## vacant Ni site on the Ni/Si-terminated (010) facet of NiSi (structure type MnP), surface reconstruction not considered
r2SCAN meta-GGA results
remark: not checked against measurements; its lowest form is Si vacancy plus Ni vacancy plus Si on Ni's site plus Ni adatom; a lower form of the defect may exist; this ideal face wouldn't be stable in equilibrium
E_f,eff (300 °C, stoichiometric bulk reference): 0.18 eV

## the Al adatom on Al-terminated θ-CuAl2(110), top atoms shifted to the lowest form found in the cut's own cell
r2SCAN meta-GGA results
remark: not checked against measurements
E_f,eff (300 °C, stoichiometric bulk reference): 0.43 eV

## single palladium adatom on the palladium-terminated (11-20) face of Fe2P-structured Pd2Si, bulk-truncated surface, most stable termination
r2SCAN meta-GGA results
remark: not checked against measurements; this ideal face wouldn't be stable in equilibrium; the crystal distorts easily, so it may depend on the cell
E_f,eff (300 °C, stoichiometric bulk reference): 0.05 eV

## the Hf adatom on Al-terminated D022 Al3Hf(112), top atoms shifted to the lowest form found in the cut's own cell
DFT (PBEsol) results
remark: not checked against measurements; its lowest form is Hf on Al's site plus Al adatom
E_f,eff (300 °C, stoichiometric bulk reference): 1.69 eV

## the Si vacancy on Rh/Si-terminated MnP-type RhSi(101), top atoms shifted to the lowest form found in the cut's own cell
DFT (PBEsol) results
remark: not checked against measurements
E_f,eff (300 °C, stoichiometric bulk reference): 0.99 eV

## the Al vacancy on Al-terminated I4/mmm Al4Ca(101), ideal cut, lowest-energy termination
r2SCAN meta-GGA results
remark: not checked against measurements; this ideal face wouldn't be stable in equilibrium
E_f,eff (300 °C, stoichiometric bulk reference): 0.45 eV

## Mo3Si [Pm-3n], Si vacancy
DFT (PBEsol) results
remark: the same calculation in r2SCAN missed its lab check on diffusion in compounds
effective energy of formation of the defect at 300 °C, stoichiometric crystal: 3.02 eV

## cobalt disilicide [#225], Co–vacancy pair on the Si sublattice
r2SCAN meta-GGA results
remark: this method missed its lab check on diffusion in compounds; its lowest form is 2 × Si vacancy plus Co interstitial
effective energy of formation of the defect at 300 °C, stoichiometric crystal: 4.56 eV